When the etch step *RhBr2 + *Br → RhBr3(g) (the Rh is an adatom, and takes Br from the terrace) on (111) surface of rhodium carrying 1.0 Br per nm² on the terrace (0.99 nm² supercell) is calculated with rev-vdW-DF2//r2SCAN+rVV10 (remark: not checked against measurements; its electronic state is in doubt; r2SCAN+rVV10's magnetism here may be an artefact; the open-shell product is less sure; the product is barely a minimum), the product desorption energy is 5.34 eV.

We ran HSE06-D3(BJ)//r2SCAN+rVV10 on the etch step (*Si)GeCl3 + Cl(g) → *Si• + GeCl4(g) (Cl• breaking the last Ge-Si back bond, from the Ge side) on Si(111) with every top Si atom bearing a single H (1.15 nm² supercell) (remark: not checked against measurements; its electronic state is in doubt) and found that its product desorption energy is 0.51 eV.

We ran ωB97M-V//r2SCAN+rVV10 on the reaction O-H* + WF6 → O-WF5* + HF (first ligand exchange) on hydroxylated (-111) surface of monoclinic HfO2, bearing 2.3 terminal and 2.3 bridging OH groups per square nanometre (1.31 nm² supercell) (remark: not checked against measurements; includes a rearrangement after desorption; other bonds change too) and found that its desorption energy of the gaseous product is -0.15 eV.

When the reaction N-H* + SiH(NMe2)3 → N-Si(NMe2)3* + H2 (first ligand exchange) on β-Si3N4 (0001) surface with NH2 and NH densities of 6.0 and 6.0 nm⁻², respectively (1.50 nm² supercell) is calculated with r2SCAN+rVV10 (remark: not checked against measurements; includes a rearrangement after desorption), the desorption energy of the gaseous product is -0.54 eV.

When the etch step *Ga + *NH2 + HF(g) → *Ga-F + NH3(g) (HF turning NH2 into NH3; once the site has reacted with 1 HF) on OH- and H-covered (10-10) face of GaN (one OH on each topmost gallium, one H on each topmost nitrogen) (cell area 0.99 nm²) is calculated with rev-vdW-DF2//r2SCAN+rVV10 (remark: not checked against measurements; a better way to the gas may need less), the desorption energy of the gas-phase product is 0.42 eV.

We ran rev-vdW-DF2//r2SCAN+rVV10 on the etch step (*O)SiF3 + MeOH(g) → *OH + SiF3(OCH3)(g) (MeOH breaking the last Si-O back bond; once the site has reacted with 1 HF) on α-quartz SiO2(0001) slab at a geminal hydroxyl coverage of 9.7 OH/nm² (cell area 1.44 nm²) (remark: not checked against measurements; a better way to the gas may need less) and found that its desorption energy of the gas-phase product is 0.30 eV.

When the etch step *NbO + *Cl → NbOCl(g) (the Nb is an adatom, and takes Cl from the terrace) on (110) surface of niobium carrying 0.8 Cl per nm² on the terrace (1.23 nm² supercell) is calculated with RPBE//r2SCAN+rVV10 (remark: not checked against measurements; the open-shell product is less sure), the product desorption energy is 3.87 eV and the E_des (from the most stable adsorbed form found) is 4.21 eV.

When the reaction H* + H* → H2(g) (recombinative desorption) at neighbouring atoms of two dimers in one row (Si-H and Si-H) on otherwise clean (2×1)-Si(001) with a lone As atom right below the active site (2.36 nm² supercell) is calculated with RPBE//r2SCAN+rVV10 (remark: not checked against measurements; a bare dimer is flat rather than buckled in some state; includes a rearrangement after desorption), the desorption energy of the gaseous product is -0.61 eV.

When the etch step *WI + *I → WI2(g) (the W is an adatom, and takes I from the terrace) on (110) surface of tungsten carrying 3.5 I per nm² on the terrace (1.13 nm² supercell) is calculated with rev-vdW-DF2//r2SCAN+rVV10 (remark: not checked against measurements; the open-shell product is less sure), the product desorption energy is 7.40 eV and the E_des (from the most stable adsorbed form found) is 7.59 eV.

We ran r2SCAN+rVV10 on the reaction O-H* + Mo(NtBu)2(NMe2)2 → O-Mo(NtBu)2(NMe2)* + HNMe2 (first ligand exchange) on hydroxylated α-Al2O3(0001) with 15.3 bridging OH/nm² (1.37 nm² supercell) (remark: not checked against measurements; includes a rearrangement after desorption; other bonds change too) and found that its desorption energy of the gaseous product is -0.77 eV.

When the reaction AsH3(g) + Cl* → AsH2* + HCl(g) (exchange with a surface group; the two bonds swap partners) at a surface Ge atom next to Ge on Cl-covered Si(001)-2×1 (2.36 nm² cell) is calculated with ωB97M-V//r2SCAN+rVV10 with a CCSD(T) cluster correction (remark: not checked against measurements; includes a rearrangement after desorption), the desorption energy of the gaseous product is -0.16 eV.

We ran rev-vdW-DF2//r2SCAN+rVV10 on the etch step *Zr + *OH + HF(g) → *Zr-F + H2O(g) (HF turning OH into H2O; once the site has reacted with 1 HF) on pristine monoclinic ZrO2(001) (1.07 nm² supercell) (remark: not checked against measurements; a better way to the gas may need less; the surface is metastable, as it has a lower form) and found that its product desorption energy is 1.62 eV.

When the reaction O-H* + Hf(NMe2)4 → O-Hf(NMe2)3* + HNMe2 (first ligand exchange) on 4H-SiC(0001), with one OH on each top Si atom (0.98 nm² supercell) is calculated with r2SCAN+rVV10 (remark: not checked against measurements; includes a rearrangement after desorption; on the hexagonally stacked one of this polytype's two terraces; other bonds change too), the desorption energy of the gaseous product is -0.46 eV.

When the reaction O-H* + O-BCl2* → (O)2BCl* + HCl (later ligand exchange; following O-H* + BCl3 → O-BCl2* + HCl; the grafted B is bonded to one O and one OH of the surface) on OH-covered a-InGaZnO4 with 6.9 OH nm⁻² (1.16 nm² supercell) is calculated with HSE06-D3(BJ)//r2SCAN+rVV10 (remark: not checked against measurements; one patch of a glass that a learned potential made), the desorption energy of the gaseous product is 0.49 eV.

When the reaction Ga(CH3)3(g) + H* → Ga(CH3)2* + CH4(g) (exchange with a surface group; the molecule's C atom bonds to the surface group's H atom, and the rest of the molecule stays on the surface) at a surface N atom on H-covered AlN(000-1) (H on three top atoms in four, 1.00 nm² cell) is calculated with rev-vdW-DF2//r2SCAN+rVV10 (remark: not checked against measurements; includes a rearrangement after desorption), the desorption energy of the gaseous product is -0.08 eV.

We ran RPBE//r2SCAN+rVV10 on the etch step *MoCl + *Cl → MoCl2(g) (the Mo is an adatom, and takes Cl from the terrace) on Mo(110) with 0.9 Cl per nm² on its terrace (1.12 nm² cell) (remark: not checked against measurements; the open-shell product is less sure) and found that its E_des (from the most stable adsorbed form found) is 4.55 eV.

When the etch step *Ir + *Br → IrBr(g) (the Ir is an adatom, and takes Br from the terrace) on (111) surface of iridium carrying 1.0 Br per nm² on the terrace (1.02 nm² supercell) is calculated with RPBE//r2SCAN+rVV10 (remark: not checked against measurements; the open-shell product is less sure), the product desorption energy is 4.09 eV and the E_des (from the most stable adsorbed form found) is 4.82 eV.

We ran RPBE//r2SCAN+rVV10 on the reaction NH3(g) + CH3* → NH2* + CH4(g) (exchange with a surface group; the molecule's H atom bonds to the surface group's C atom, and the rest of the molecule stays on the surface) at a surface Ga atom on otherwise hydrogen-terminated GaN(0001) surface with one substitutional aluminum atom on the nearest same-sublattice top-layer site not bonded to the reaction site (θ_H = 0.75 ML, neighbouring Ga site occupied by H, cell area 1.05 nm²) (remark: not checked against measurements; includes a rearrangement after desorption) and found that its desorption energy of the gaseous product is -0.66 eV.